1. NiAl (CsCl prototype), Σ3 (112)[1-10] symmetric tilt grain boundary, Zr on Ni site, substitutional at the most compressed Ni site, one solute per 0.80 nm²: r²SCAN (remark: not checked against measurements) segregation energy from a substitutional site in bulk NiAl (negative if bound) 0.18 eV